Relaxed structures from a DFT study of an ordered monolayer of the phosphonic acid C6H6F9O3P (R-PO(OH)2 → RPO3H* + H*, R = 1H,1H,2H,2H-perfluorohexyl, H* on a surface anion) on bare anatase TiO2(101)

They can include metastable forms, forms that only their symmetry keeps from distorting, and reference structures, such as a clean host or a free molecule. Many lattices were held, and may come from another functional. Learned potentials proposed many of the starting structures, and made any amorphous part.

A slab (12 C, 18 F, 12 H, 86 O, 2 P and 40 Ti atoms), relaxed in rev-vdW-DF2 with the first 30 atoms held:
170
Lattice="-7.5501 -10.2475 0 5.6626 -5.1237 0 0 0 42" pbc="T T F"
O -1.89 -13.846 1
O -3.777 -8.722 1
O -0.002 -8.722 1
O -1.89 -3.598 1
O 1.886 -3.598 1
O -3.777 -11.744 1.66
O -0.002 -11.744 1.66
O -1.889 -6.62 1.66
O 1.886 -6.62 1.66
O -0.002 -1.496 1.66
Ti -1.889 -12.252 1.878
Ti -3.776 -7.128 1.878
Ti -0.001 -7.128 1.878
Ti 3.774 -7.128 1.878
Ti 1.886 -2.004 1.878
Ti -1.89 -15.026 2.408
O -5.664 -10.288 2.402
O -1.889 -10.288 2.402
Ti -3.777 -9.903 2.408
Ti -0.002 -9.903 2.408
O -3.777 -5.164 2.402
O -0.002 -5.164 2.402
O 3.773 -5.164 2.402
Ti -1.89 -4.779 2.408
Ti 1.885 -4.779 2.408
O -1.889 -13.2 3.378
O -3.776 -8.077 3.378
O -0.002 -8.077 3.378
O -1.889 -2.953 3.378
O 1.886 -2.953 3.378
O -3.777 -10.339 4.485
O -0.005 -10.338 4.488
O -1.889 -5.206 4.471
O 1.887 -5.215 4.483
O 0.003 -0.089 4.485
Ti -1.886 -13.717 5.316
Ti -3.786 -8.606 5.331
Ti -0.002 -8.614 5.332
Ti 1.897 -3.468 5.322
Ti -1.89 -3.445 5.318
O -3.774 -13.303 5.4
O -5.667 -8.178 5.401
O -1.89 -8.177 5.393
O 1.886 -8.177 5.395
O 0.003 -3.052 5.397
O -5.66 -11.808 5.993
O -1.888 -11.804 5.985
O -3.779 -6.678 5.978
O -0.001 -6.677 5.981
O 3.773 -6.681 5.98
Ti -1.892 -6.315 6.024
Ti -3.768 -11.429 6.09
Ti 0 -11.435 6.1
Ti 1.874 -6.314 6.072
Ti 0.007 -1.195 6.082
O -1.883 -14.733 6.893
O -3.789 -9.617 6.893
O 0.012 -9.617 6.899
O -1.89 -4.48 6.883
O 1.89 -4.498 6.888
O -1.892 -6.683 7.997
O -0.014 -1.571 8.041
O -3.757 -11.82 8.057
O -0.015 -11.823 8.064
O 1.9 -6.701 8.06
Ti -1.884 -15.123 8.799
Ti 1.915 -4.883 8.811
Ti -1.886 -4.838 8.787
Ti 0 -10.06 8.863
Ti -3.797 -10.046 8.858
O -1.889 -9.635 8.914
O 0.003 -4.498 8.931
O 3.785 -4.489 8.941
O -5.672 -9.625 8.958
O 1.89 -9.611 8.95
O -3.781 -8.132 9.49
O -0.009 -8.136 9.531
Ti -1.901 -7.772 9.516
O 1.9 -3.002 9.482
O -1.882 -13.269 9.606
O -1.887 -3.032 9.603
Ti -3.764 -12.865 9.708
Ti -5.655 -7.759 9.737
Ti 1.861 -7.759 9.68
Ti 0.023 -2.654 9.666
O -3.773 -11.049 10.449
O -1.881 -5.964 10.369
O 1.897 -5.909 10.434
O -0.011 -0.82 10.4
O 0.01 -11.057 10.456
O -1.971 -8.149 11.524
O -3.871 -13.248 11.62
O -5.555 -8.133 11.647
O 1.774 -8.086 11.646
O 0.169 -2.99 11.599
Ti -1.862 -6.158 12.241
Ti 1.952 -6.251 12.34
Ti 0.036 -1.08 12.282
O -1.889 -10.985 12.437
Ti -3.806 -11.465 12.482
Ti 0.002 -11.482 12.488
O -5.639 -11.019 12.525
O -3.775 -5.917 12.535
O 0.01 -5.893 12.471
O 3.782 -5.933 12.463
O -1.88 -4.327 12.728
O -1.873 -14.587 12.837
Ti -1.923 -9.132 13.001
Ti 1.855 -9.19 13.243
Ti 0.025 -4.04 13.199
O -0.022 -9.566 13.314
O 1.902 -4.471 13.303
Ti 3.811 -3.978 13.298
O -3.749 -9.553 13.369
Ti -5.678 -9.111 13.376
O -1.756 -7.394 13.946
O -0.056 -2.207 13.932
O -3.721 -12.523 13.987
O -0.061 -12.502 14.006
O 1.866 -7.334 14.007
H -1.012 -7.148 14.534
H -0.723 -2.11 14.675
H 2.442 -7.182 14.807
O -0.583 -4.595 15.045
O -3.139 -4.541 14.997
O -6.283 -9.794 15.144
O 4.334 -4.755 15.052
P -1.864 -4.075 15.767
P -1.947 -14.935 15.93
O -1.836 -2.542 15.903
H -1.58 -12.646 16.275
H -4.133 -13.1 16.442
H -0.756 -1.502 16.661
C -2.027 -13.424 16.917
F 0.822 -8.659 16.899
O -0.065 -0.8 16.896
H -2.187 -5.919 17.23
C -3.452 -12.987 17.298
F 0.982 -10.823 17.419
C -1.985 -4.85 17.39
H -3.444 -11.918 17.561
F -1.601 -10.213 17.691
F 1.312 -3.121 17.725
H -1.372 -13.532 17.797
C 1.184 -9.547 17.9
H -0.994 -4.768 17.863
F -1.558 -8.022 18.031
F 3.408 -4.835 18.274
C -3.033 -4.225 18.329
H 2.796 -8.267 18.442
C 3.519 -3.472 18.49
C -1.335 -9.238 18.614
C 2.09 -2.974 18.846
C 0.165 -9.318 19.056
F -5.388 -11.888 19.161
F -3.614 -9.13 19.261
H -2.921 -4.68 19.327
F 0.869 -4.905 19.54
F -3.219 -13.554 19.595
F -0.649 -2.444 19.605
F 0.473 -8.137 19.682
C -2.382 -9.393 19.761
F 0.303 -10.332 19.968
C 1.354 -3.713 20.011
F -2.383 -10.647 20.256
C 0.143 -2.917 20.601
F -2.126 -8.518 20.76
F 2.207 -3.974 21.04
F -0.597 -3.748 21.374
F 0.558 -1.884 21.358
